Computed values

compound  case  method  remark  result
reaction CH2NCH* → CH2N* + CH* on Mo/Si-terminated tetragonal MoSi2(110)  -  r2SCAN+rVV10//rev-vdW-DF2  not checked against measurements  Δ_rE for separately adsorbed species -1.52 eV
wurtzite Ga0.75Sc0.25N doped with 2.08% Gd on the cation sites  cell and ions relaxed to zero stress, one Ga35Sc12GdN48 SQS cell, single ferroelectric domain  DFT (PBEsol)  not checked against measurements  piezoelectric tensor component e33 1.55 C/m2; piezoelectric tensor component e31 -0.51 C/m2; piezoelectric tensor component e15 -0.28 C/m2; e31,f -1.24 C/m2
N(CH3)3 adsorbate layer on the Al-terminated (110) surface of γ-TiAl  surface cell area 1.37 nm²  rev-vdW-DF2  -  WF at 2.9 per nm² 2.28 eV; mean atoms-in-molecules (Bader) net charge per adsorbate at 2.9 per square nanometre -0.14 e
the reaction MoO2(acac)2* → MoO2(acac)* + acac* on Mo(321)  acac: acetylacetonate  harmonic transition-state theory on r2SCAN+rVV10//rev-vdW-DF2  the same calculation in rev-vdW-DF2 missed its lab check on barriers; the barrier may be far too high, as the path may not begin at the reactant's lowest pose; the saddle is mainly another motion than the bond's breaking  log10 of the forward rate constant in s⁻¹ at 200 °C -3.4; log10 of the forward rate constant in s⁻¹ at 300 °C -0.6; log10 of the forward rate constant in s⁻¹ at 400 °C 1.3; log10 of the reverse reaction rate per site in s⁻¹ at unit coverages and 300 °C -21.6; log10 of the fraction of gas-phase collisions with the surface that lead to reaction at 300 °C 0.0
Cl⁺ fragment ion production via e⁻ + MoH2Cl4 → MoH2Cl3 + Cl⁺ + 2e⁻ in the gas phase  -  PBE0-D3(BJ)//ωB97X-D3(BJ)  not checked against measurements; the neutral has a lower form  thermodynamic threshold (T = 0 K) 14.89 eV
clean W(110)  reaction CH3O3S* + H2 → MeSO3H + H* at a full inhibitor layer of methanesulfonic acid (bound by MeSO3H → CH3SO3* + ½ H2; 6.1 per nm²), 1.48 nm² supercell  r2SCAN+rVV10  -  H–O separation at the saddle point for the bond that forms 1.05 Å; transition-state distance of the cleaved H-H bond 1.32 Å; shorter of the two scissile oxygen–tungsten bond distances at the transition state 2.38 Å; oxygen–tungsten distance in the transition state for the longer of the two such bonds broken in the reaction 3.64 Å; lower limit on the imaginary-mode wavenumber at the TS 414 cm-1; ZPE(TS) − ZPE(separated reactants) 0.13 eV
the gas-phase ion-pair formation e⁻ + IrMe → Ir⁻ + CH3⁺ + e⁻  -  ωB97M-V//ωB97X-D3(BJ)  not checked against measurements  thermodynamic threshold (T = 0 K) 11.19 eV
low-quartz SiO2 (0001) surface covered with geminal silanols at 9.7 OH groups per nm²  etch step (*O)Si(OH)3 + H2O(g) + NH3(g) → *OH + NH3(g) + Si(OH)4(g) (H2O breaking the last Si-O back bond, with NH3 as the proton's relay; once the site has reacted with 1 H2O), 1.44 nm² surface cell  HSE06-D3(BJ)//r2SCAN+rVV10 with a CCSD(T) cluster correction  not checked against measurements  co-adsorption energy of the two reactant molecules (negative if bound) -1.10 eV
vacuum-separated ZrO2 (100) slab containing 3 cation planes and constructed from the antipolar orthorhombic structure (space group Pbca)  indices based on a 10.1 × 5.3 × 5.1 Å unit cell, bare surfaces  one-shot HSE06 on r2SCAN+rVV10 orbitals and geometries  not checked against measurements; it may have no barrier to the lower form; only metastable; the k-mesh can miss a band edge  electron affinity E_ea of the termination with the higher vacuum energy, using the bulk conduction band edge 3.11 eV; electron affinity E_vac − E_C (bulk E_C, lower of the two faces' vacuum levels) 2.77 eV
layered hexagonal GaN co-doped with 4.17 cat% Zn and 2.08 cat% Ta, held flat  zero external stress, random alloy modelled by one Ga45Zn2TaN48 SQS  r2SCAN+rVV10  not checked against measurements  a-axis lattice parameter 3.308 Å; c-axis length 4.717 Å
one chromium atom on an unsupported hexagonal BN monolayer with a 21.8° tilt boundary of five- and seven-membered rings, with N-N bonds  -  HSE06+rVV10 on r2SCAN+rVV10 geometries  not checked against measurements; a trap on the path costs more to leave; from below, a trap on the path costs more to leave  permeation barrier through the sheet from the upper side, relative to the adsorption site where the atom lands 1.45 eV; energy barrier for penetration through the sheet from below, measured from the landing site 1.43 eV
free film of α-PbO2-type (Pbcn) TiO2  bare, from bulk and surface energies alone  one-shot HSE06 on r2SCAN+rVV10 orbitals and geometries  the same calculation in r2SCAN+rVV10 missed its lab check; probably wrong, as the bulk phases come out in the wrong order  thickness above which it is more stable than the rutile (P42/mnm) phase (at that phase's density) 23 nm
amorphous InGaZnO4 of low density (5.53 g/cm³)  O atom (bonded to 2 In and 1 Ga; 3.83 Å from the defect) at an O vacancy (charge 0; the missing O was bonded to 4 In; nearest metals In at 2.0 Å, In at 2.1 Å, In at 2.5 Å, In at 2.5 Å and Ga at 3.5 Å)  DFT (r2SCAN)  not checked against measurements; a learned potential made the glass; with the core hole its sign may differ  O 1s binding energy shift in the initial-state approximation, relative to the O mean in the pristine film 0.27 eV; initial-state O 1s core-level shift (CLS) from the same atom's binding energy in the pristine structure 0.12 eV
clean Ru(0001)  reaction [C2H3O2]* + HfCl4 → Cl* + [C2H3O2]HfCl3* at a full inhibitor layer of acetic acid (bound by AcOH → C2H3O2* + ½ H2; 7.6 per nm²), cell footprint 1.57 nm², gas pressure set to 10 Pa  transition-state theory on r2SCAN+rVV10  not checked against measurements; a chelated product may be lower; a product has no bond to the surface, and might desorb; with estimated vibrations  log10(r_net / s⁻¹) per site at 150 °C, competing reactions neglected -13.6; log10(r_net / s⁻¹) per site at 250 °C, competing reactions neglected -11.1; log10(r_net / s⁻¹) per site at 350 °C, competing reactions neglected -9.4
amorphous Al2O3 with 7.2 OH per nm²  CF3C2H4SH adsorbed, 1.11 nm² cell  ωB97M-V//r2SCAN+rVV10  not checked against measurements; one patch of a glass that a learned potential made; the slab has a lower form  molecular adsorption energy (negative if bound) -1.02 eV
hydroxylated (0001) slab of hexagonal La2O3 bearing 10.0 OH per square nanometer of surface  reaction O-HfCl3* + H2O → O-HfCl2(OH)* + HCl (co-reactant's ligand exchange; following O-H* + HfCl4 → O-HfCl3* + HCl; the grafted Hf is bonded to one O and two OH of the surface), 1.20 nm² surface cell  rev-vdW-DF2//r2SCAN+rVV10  not checked against measurements  E_ads before reaction (negative = bound) -0.87 eV; energy of reaction between isolated reactants and isolated products 0.54 eV; E_rxn with the gaseous product still adsorbed, relative to the separated reactants 0.01 eV; desorption energy of the gaseous product 0.53 eV